Simulation summary

HSE predicts that Cs3Y3ZrS8 (space group R-3m) has a computed least direct gap of 2.70 eV and a computed band gap with spin-orbit coupling of 2.67 eV. HSE gives CeSr₂NaS₄ (space group P2/m, #10) a computed least direct gap of 2.64 eV. HSE gives Cr₂MgS₄ (space group P3̄m1, #164) a computed least direct gap of 2.40 eV. HSE gives Ru₂BiYO₇ (space group Imma, #74) a computed least direct gap of 1.56 eV.